Computed values

beta-silicon nitride (space group No. 176), H–Ge defect pair (H<sub>i</sub>–Ge<sub>Si</sub>), lowest-energy configuration for each charge state by DD-r2SCAN (remark: not checked against measurements) -> relaxation volume in charge state +1 with the Fermi level at the valence band maximum 5.8 Å^3, relaxation volume ΔV<sub>rel</sub> of the +1 charge state, Fermi energy at the conduction band edge 8.1 Å^3, strain derivative of the defect formation energy, dE_f/dε, for biaxial tension in the (001) plane, q = +1, E<sub>F</sub> at the VBM -170 meV/%, strain sensitivity of the defect formation energy under [100] uniaxial tensile stress, signed minimum over orientations (q = +1, Fermi level at VBM) -58 meV/%, maximum strain derivative of the defect formation energy over orientations, uniaxial tension along [100], charge state +1, Fermi level at the VBM -39 meV/%
Cl⁻ + MoO(OH)⁺ ion-pair channel of gas-phase MoOCl(OH) under electron impact by r2SCAN-D4//ωB97X-D3(BJ) (remark: not checked against measurements) -> E<sub>th</sub> (thermochemical, 0 K) 8.86 eV